Computed values

1. RaSr2Te3 (space group P-3m1): r2SCAN + spin-orbit coupling SOC-induced valence-band spin splitting 0.00 meV, VB spin-splitting coefficient α 0.00 eV Å, conduction-band spin splitting 0.00 meV, conduction-band spin-splitting constant α 0.00 eV Å
2. CsMgSbS3 (space group P21/m): r2SCAN + spin-orbit coupling SOC-induced valence-band spin splitting 0.00 meV, VB spin-splitting coefficient α 0.00 eV Å, conduction-band spin splitting 0.00 meV, conduction-band spin-splitting constant α 0.00 eV Å
3. bismuth tungstate (Bi2WO6) (space group P42/mnm, no. 136): r2SCAN + spin-orbit coupling SOC-induced valence-band spin splitting 0.00 meV, VB spin-splitting coefficient α 0.00 eV Å, conduction-band spin splitting 0.00 meV, conduction-band spin-splitting constant α 0.00 eV Å
4. C4H10NO5P (space group P-1): r2SCAN + spin-orbit coupling SOC-induced valence-band spin splitting 0.00 meV, VB spin-splitting coefficient α 0.00 eV Å, conduction-band spin splitting 0.00 meV, conduction-band spin-splitting constant α 0.00 eV Å
5. lithium barium uranium nitride (Li2Ba2UN4) (space group C2/m, no. 12): r2SCAN + spin-orbit coupling SOC-induced valence-band spin splitting 0.00 meV, VB spin-splitting coefficient α 0.00 eV Å, conduction-band spin splitting 0.00 meV, conduction-band spin-splitting constant α 0.00 eV Å
6. Ca3MgBr6Cl2 (space group C2/m): r2SCAN + spin-orbit coupling SOC-induced valence-band spin splitting 0.00 meV, VB spin-splitting coefficient α 0.00 eV Å, conduction-band spin splitting 0.00 meV, conduction-band spin-splitting constant α 0.00 eV Å
7. bismuth indium telluride (BiInTe) (space group Pnma, no. 62): r2SCAN + spin-orbit coupling SOC-induced valence-band spin splitting 0.00 meV, VB spin-splitting coefficient α 0.00 eV Å, conduction-band spin splitting 0.00 meV, conduction-band spin-splitting constant α 0.00 eV Å
8. gallium selenide (Ga2Se5) (space group C2/m, no. 12): r2SCAN + spin-orbit coupling SOC-induced valence-band spin splitting 0.00 meV, VB spin-splitting coefficient α 0.00 eV Å, conduction-band spin splitting 0.00 meV, conduction-band spin-splitting constant α 0.00 eV Å
9. francium protactinium arsenide (FrPaAs2) (space group R-3m, no. 166): r2SCAN + spin-orbit coupling SOC-induced valence-band spin splitting 0.00 meV, VB spin-splitting coefficient α 0.00 eV Å, conduction-band spin splitting 0.00 meV, conduction-band spin-splitting constant α 0.00 eV Å
10. CsTl2GaF6 (space group R-3m): r2SCAN + spin-orbit coupling SOC-induced valence-band spin splitting 0.00 meV, VB spin-splitting coefficient α 0.00 eV Å, conduction-band spin splitting 0.00 meV, conduction-band spin-splitting constant α 0.00 eV Å
11. Rb2 Se3 Si1 (space group C2/m, no. 12): r2SCAN + spin-orbit coupling SOC-induced valence-band spin splitting 0.00 meV, VB spin-splitting coefficient α 0.00 eV Å, conduction-band spin splitting 0.00 meV, conduction-band spin-splitting constant α 0.00 eV Å
12. C3H7KN8O4 (space group P-1, no. 2): r2SCAN + spin-orbit coupling SOC-induced valence-band spin splitting 0.00 meV, VB spin-splitting coefficient α 0.00 eV Å, conduction-band spin splitting 0.00 meV, conduction-band spin-splitting constant α 0.00 eV Å
13. F6 I1 Tl1 (space group R-3m, no. 166): r2SCAN + spin-orbit coupling SOC-induced valence-band spin splitting 0.00 meV, VB spin-splitting coefficient α 0.00 eV Å, conduction-band spin splitting 0.00 meV, conduction-band spin-splitting constant α 0.00 eV Å
14. bismuth tetratitanate (Bi2Ti4O11) (space group C2/c, no. 15): r2SCAN + spin-orbit coupling SOC-induced valence-band spin splitting 0.00 meV, VB spin-splitting coefficient α 0.00 eV Å, conduction-band spin splitting 0.00 meV, conduction-band spin-splitting constant α 0.00 eV Å
15. BaSrBiInO6 (space group F-43m): r2SCAN + spin-orbit coupling SOC-induced valence-band spin splitting 0.00 meV, conduction-band spin splitting 0.00 meV
16. Cd1 Cu2 S2 Se2 Si1 (space group C2, no. 5): r2SCAN + spin-orbit coupling SOC-induced valence-band spin splitting 1 meV, VB spin-splitting coefficient α 0.11 eV Å, conduction-band spin splitting 0.00 meV, conduction-band spin-splitting constant α 0.06 eV Å
17. C9H11Cl2NO2 (space group C2/m): r2SCAN + spin-orbit coupling SOC-induced valence-band spin splitting 0.00 meV, VB spin-splitting coefficient α 0.00 eV Å, conduction-band spin splitting 0.00 meV, conduction-band spin-splitting constant α 0.00 eV Å
18. C19H13ClO2 (space group P21, no. 4): r2SCAN + spin-orbit coupling SOC-induced valence-band spin splitting 0.00 meV, conduction-band spin splitting 0.00 meV
19. magnesium niobium cobalt antimonide (MgNb2Co3Sb3) (space group Cc, no. 9): r2SCAN + spin-orbit coupling SOC-induced valence-band spin splitting 6 meV, conduction-band spin splitting 0.00 meV, conduction-band spin-splitting constant α 0.09 eV Å
20. magnesium metagermanate (MgGeO3) (space group Pmma, no. 51): r2SCAN + spin-orbit coupling SOC-induced valence-band spin splitting 0.00 meV, VB spin-splitting coefficient α 0.00 eV Å, conduction-band spin splitting 0.00 meV, conduction-band spin-splitting constant α 0.00 eV Å
21. K4 N2 O5 (space group Ccce, no. 68): r2SCAN + spin-orbit coupling SOC-induced valence-band spin splitting 0.00 meV, VB spin-splitting coefficient α 0.00 eV Å, conduction-band spin splitting 0.00 meV, conduction-band spin-splitting constant α 0.00 eV Å
22. barium niobium oxide (BaNbO3) (space group P63/mmc, no. 194): r2SCAN + spin-orbit coupling SOC-induced valence-band spin splitting 0.00 meV, VB spin-splitting coefficient α 0.00 eV Å, conduction-band spin splitting 0.00 meV, conduction-band spin-splitting constant α 0.00 eV Å
23. PdTeO4 (space group C2/c): r2SCAN + spin-orbit coupling SOC-induced valence-band spin splitting 0.00 meV, VB spin-splitting coefficient α 0.00 eV Å, conduction-band spin splitting 0.00 meV, conduction-band spin-splitting constant α 0.00 eV Å
24. platinum tetrafluoride (PtF4) (space group P2/c, no. 13): r2SCAN + spin-orbit coupling SOC-induced valence-band spin splitting 0.00 meV, VB spin-splitting coefficient α 0.00 eV Å, conduction-band spin splitting 0.00 meV, conduction-band spin-splitting constant α 0.00 eV Å
25. Br6 Fr1 I1 (space group C2/m, no. 12): r2SCAN + spin-orbit coupling SOC-induced valence-band spin splitting 0.00 meV, VB spin-splitting coefficient α 0.00 eV Å, conduction-band spin splitting 0.00 meV, conduction-band spin-splitting constant α 0.00 eV Å
26. barium gallium hafnium chloride (BaGa2HfCl8) (space group P2/m, no. 10): r2SCAN + spin-orbit coupling SOC-induced valence-band spin splitting 0.00 meV, VB spin-splitting coefficient α 0.00 eV Å, conduction-band spin splitting 0.00 meV, conduction-band spin-splitting constant α 0.00 eV Å
27. Li2RuH6 (space group Immm): r2SCAN + spin-orbit coupling SOC-induced valence-band spin splitting 0.00 meV, VB spin-splitting coefficient α 0.00 eV Å, conduction-band spin splitting 0.00 meV, conduction-band spin-splitting constant α 0.00 eV Å
28. francium sodium bismuth bromide (Fr2NaBiBr6) (space group Fm-3m, no. 225): r2SCAN + spin-orbit coupling SOC-induced valence-band spin splitting 0.00 meV, VB spin-splitting coefficient α 0.00 eV Å, conduction-band spin splitting 0.00 meV, conduction-band spin-splitting constant α 0.00 eV Å
29. Sr(H2SO4)(HSO4)2 (space group P-1): r2SCAN + spin-orbit coupling SOC-induced valence-band spin splitting 0.00 meV, VB spin-splitting coefficient α 0.00 eV Å, conduction-band spin splitting 0.00 meV, conduction-band spin-splitting constant α 0.00 eV Å
30. sodium lead gallium fluoride (NaPbGaF6) (space group P312, no. 149): r2SCAN + spin-orbit coupling SOC-induced valence-band spin splitting 1 meV, conduction-band spin splitting 440 meV
31. In1 K3 O7 Si2 (space group P63/mmc, no. 194): r2SCAN + spin-orbit coupling SOC-induced valence-band spin splitting 0.00 meV, VB spin-splitting coefficient α 0.00 eV Å, conduction-band spin splitting 0.00 meV, conduction-band spin-splitting constant α 0.00 eV Å
32. garnet-type Sr3Y2Ge3O12: r2SCAN + spin-orbit coupling SOC-induced valence-band spin splitting 0.00 meV, VB spin-splitting coefficient α 0.00 eV Å, conduction-band spin splitting 0.00 meV, conduction-band spin-splitting constant α 0.00 eV Å